DFT results

TaNbAs2O10 in Pm, on the lattice of TaNbV2O10 by r2SCAN => average distance from each atom to its closest neighbor 1.853 Å
ordered Ga1.5Al0.5BN3 in Cm by PET-MAD-S 1.6+D3(BJ) (machine-learned potential) (remark: without LO-TO splitting) => highest-frequency Γ mode without LO–TO splitting 1408 1/cm
ordered Hf0.5Ti0.5Si in Pmn21 by PET-OMAD-S (machine-learned potential) => mean atomic volume 15.6 Å3/atom
Ge5Si in Imm2, +0.75% biaxial strain parallel to (001) by Tersoff (force field) => mean atomic volume 22.4 Å3/atom
Mg6S4SnTe3 in Immm, +1% biaxial strain parallel to (001) by PBEsol => d_max from Mg to its first coordination shell 2.968 Å, out-of-plane strain ε⊥ for the (001) orientation -0.572 %
ordered InSbSe0.5Te2.5, 2D form by HSE06 (remark: doubtful: the step to a band edge, which was taken from another method's bands, may not hold here) => workfunction 5.08 eV
GeTe, 2D form by PBE+SOC => computed lowest direct bandgap 0.879 eV
Mn3O6Te in R-3, +2% biaxial strain parallel to (0001) by mBJ (remark: not the ground state) => largest single-site spin moment (m_max) 4.554 μB
ordered Cd0.5Zn0.5S in P3m1 by PBE0@PBE => computed band gap 3.01 eV
PdRuZn2 in Pmm2 by PET-MAD-S 1.6 (machine-learned potential) => minimum optical phonon frequency ω_min at the Γ point (imaginary modes negative) 72.05 1/cm
InGaSe2 in P-3m1 by PBE+D3(BJ) => electron effective mass 0.08 m_0
Bi6TeSe5 in P3m1 by GFN1-xTB (tight binding) => second-order elastic constant C44 25.55 GPa
ordered PbSe0.25Te0.75 in R-3m, -2.4% biaxial strain parallel to (0001) by CHGNet 0.3.0 (machine-learned potential) => mean atomic volume 33.8 Å3/atom
ClHOTi in Pmm2, +1.6% biaxial strain parallel to (001) by MACE-MPA-0 (machine-learned potential) => strain energy per atom 2.339 meV/atom, average in-plane stress (tensile positive) 1.735 GPa
Cd3Zn3C2Te2 in Cmm2, +3.6% biaxial strain in the (001) plane by rSCAN (remark: doubtful) => near-Fermi-level density of states (DOS, window half-width ≈ 0.2 eV) 0.207 states/eV per atom
LaCuOTe in P4/nmm by PBEsol => mean atomic volume 19.6 Å3/atom
InGa5Al2N8 in P-42m by PBEsol => a-axis lattice constant 4.529 Å, c-axis lattice parameter 9.044 Å, D_calc 5.633 g/cm^3, average distance from each atom to its closest neighbor 1.933 Å
Gd2HfO5 in Cmcm by PBE+U => magnetization M 0.00 μB/atom
ordered Ba0.5Ca0.5TiO3 in Pm by PBEsol => computed lowest direct bandgap 2.254 eV
MgZnSn2O6 in R3, +2.4% biaxial strain in the (0001) plane by PBEsol => computed band gap 1.64 eV
BaO6SnSrTi in P42/mmc by r²SCAN0 (remark: doubtful: the cells may differ in a second way, such as a distortion that only some of them made, so their differences needn't come from the stated change) => computed band gap 5.34 eV
ordered Ga0.2Sc0.8N in R-3m by PBE => second-order elastic constant C13 88.40 GPa, second-order elastic constant C33 413.7 GPa, second-order elastic constant C44 102.6 GPa, polycrystalline Poisson's ratio ν (Hill average) 0.249, longitudinal wave velocity of the polycrystalline aggregate 8.682 km/s, transverse wave speed cT in a polycrystalline solid 5.018 km/s
AlGa4In2ScSe12 in P1, +0.75% biaxial strain parallel to (010) by PBEsol => hole effective mass mh* harmonically averaged over directions 0.772 m_0, strain energy per atom 0.439 meV/atom, average in-plane stress (tensile positive) 0.403 GPa
AlAsGa2Sb2 in P3m1, (0001)-plane biaxial strain: +1.5%, cell clamped out of plane by WC => strain energy per atom 5.050 meV/atom, average in-plane stress (tensile positive) 1.946 GPa
AlInN3Y in Imm2 by rSCAN => mean atomic volume 11.9 Å3/atom
NaS4W2 in P2/m by PBEsol => formation energy -0.71 eV per atom
ordered Sn0.5Si0.5O2 in P-3m1 by PBEsol => computed lowest direct bandgap 1.855 eV
MgZnSe2 in P3m1 by LDA => electron effective mass 0.12 m_0
Sn2W in P6422 by PBE => formation energy 0.52 eV per atom
InS, sheet, on the lattice of InSe by r2SCAN => conduction band minimum below the vacuum level 4.85 eV
Mo3Ru5 in Pmm2 by BLYP => near-Fermi-level density of states (DOS, window half-width ≈ 0.2 eV) 1.042 states/eV per atom
Al2Ba3O8Ti in Cm by PBEsol (remark: doubtful) => hole effective mass mh* harmonically averaged over directions 3.135 m_0